First-principles data

formula	symmetry	method	result
hexagonal ordered Cr2In0.5Al0.5C	P-6m2	r2SCAN	plasma frequency 2.25 eV; rms Fermi velocity 2.37 ×10⁵ m/s; resistivity times mean free path 26.7 ×10⁻¹⁶ Ω m²; lowest plasma frequency 0.98 eV; highest plasma frequency 2.67 eV; resistivity times mean free path along best axis 19.4 ×10⁻¹⁶ Ω m²
trigonal Hf2ZrRh3 intermetallic	P-3m1	r2SCAN	plasma frequency 4.48 eV; rms Fermi velocity 4.20 ×10⁵ m/s; resistivity times mean free path 11.0 ×10⁻¹⁶ Ω m²; lowest plasma frequency 4.24 eV; highest plasma frequency 4.93 eV; resistivity times mean free path along best axis 9.28 ×10⁻¹⁶ Ω m²
Y3AuO	Cmcm	r2SCAN	theoretical band gap 0.00 eV
rhombohedral silver chromium diselenide (AgCrSe2)	R-3m	r2SCAN	elastic constant (C11) 88.2 GPa; elastic constant (C12) 28.3 GPa; elastic constant (C13) 42.1 GPa; elastic constant (C33) 216 GPa; elastic constant (C44) 2.6 GPa; elastic constant (C14) 2.0 GPa
LaOsO5	C2/c	HSE06	theoretical band gap 1.75 eV
monoclinic silver copper fluoride (AgCuF4)	C2/c	r2SCAN	bulk over shear modulus 3.15; longitudinal sound speed 3.99 km/s; transverse sound speed 1.88 km/s; mean sound speed 2.12 km/s; Debye temperature 271 K; minimum lattice thermal conductivity 0.80 W/(m K)
monoclinic bismuth zinc sulfide (Bi2ZnS4)	C2/m	r2SCAN	r2SCAN gap without the coupling 1.66 eV
YNiIrGe2	I-4m2	r2SCAN	theoretical band gap with spin-orbit coupling 0.00 eV
rhombohedral calcium iridium oxide (Ca4IrO6)	R-3c	GW (G₀W₀@HSE06)	theoretical band gap 1.90 eV
monoclinic Sr2N2S	C2/c	r2SCAN	field gradient Vzz (Sr) -6.40 ×10²¹ V/m²; field gradient's asymmetry (Sr) 0.63; quadrupole coupling size (Sr) 47.2 MHz; highest NQR line (Sr) 7.61 MHz; field gradient Vzz (N) 0.46 ×10²¹ V/m²; field gradient's asymmetry (N) 0.64
tetragonal Ti3Fe2Be intermetallic	P4/mmm	r2SCAN	interband ε2 (0.5 eV) 40; interband ε2 (0.75 eV) 33; interband ε2 (1 eV) 25; interband ε2 (1.25 eV) 24; interband ε2 (1.5 eV) 29; interband ε2 (2 eV) 34
trigonal ordered Ba0.5Ca0.5Al2	P-3m1	r2SCAN	states at the Fermi level per eV per atom of its element (Ba 5d) 0.52; states at the Fermi level per eV per atom of its element (Ca 3d) 0.42; states at the Fermi level per eV per atom of its element (Al 3p) 0.38